{"compound": "TlCmTe2", "space_group": "R-3m, rhombohedral", "method": "r2SCAN+rVV10", "CBM effective mass [m_e]": 0.68}
{"compound": "K2TbTmTe4", "space_group": "P2/m", "method": "r2SCAN+rVV10", "CBM effective mass [m_e]": 0.50}
{"compound": "ScSbS3", "space_group": "P21/m, monoclinic", "method": "r2SCAN+rVV10", "CBM effective mass [m_e]": 0.81}
{"compound": "VSbO4", "space_group": "Pnna, orthorhombic", "method": "r²SCAN", "CBM effective mass [m_e]": 3.30}
{"compound": "KHC5O4S2", "space_group": "P21/c", "method": "r2SCAN+rVV10", "CBM effective mass [m_e]": 3.80}
{"compound": "C8H8Cl4N4Pt", "space_group": "Cmce, orthorhombic", "method": "r2SCAN+rVV10", "CBM effective mass [m_e]": 4.20}
{"compound": "SrGaAtO6", "space_group": "P-31c, trigonal", "method": "r²SCAN", "CBM effective mass [m_e]": 0.71}
{"compound": "K2Li2ZrSe4", "space_group": "C2/m", "method": "r²SCAN", "CBM effective mass [m_e]": 0.57}